DFT results

[DFT-r2SCAN] layered hexagonal (held flat) AlN with Hf on 6.25% of the cation sites and compensating vacancies on 2.08% of the cation sites, clamped to the wurtzite phase's (0001) plane at +3% biaxial strain, one quasi-random Al44Hf3N48 cell (remark: not checked against measurements): energy relative to the wurtzite film = 171.6 meV per formula unit
[DFT-PBEsol] layered hexagonal (held flat) AlN with Mg on 8.33% of the cation sites and Zr on 8.33% of the cation sites, clamped to the wurtzite phase's (0001) plane at +3% biaxial strain, one quasi-random Al40Mg4Zr4N48 cell (remark: not checked against measurements): energy relative to the wurtzite film = 107.2 meV per formula unit
[DFT (LDA)] yttrium-doped Al0.67Sc0.33N, hexagonal BN-like polymorph with planarity enforced, 16.7% cation-site doping, epitaxially strained to the (0001) plane of the wurtzite phase at +1% biaxial strain, single Al24Sc16Y8N48 SQS (remark: not checked against measurements): energy relative to the wurtzite film = 85.9 meV per formula unit
[HSE06 on r2SCAN+rVV10 geometries] zirconium-doped, cation-deficient Al0.75Sc0.25N, hexagonal BN-like polymorph with planarity enforced, 6.25% dopant and 2.08% compensating vacancies on cation sites, epitaxially strained to the (0001) plane of the wurtzite phase at +2% biaxial strain, single Al32Sc12Zr3N48 SQS (remark: not checked against measurements): energy relative to the wurtzite film = 100.6 meV per formula unit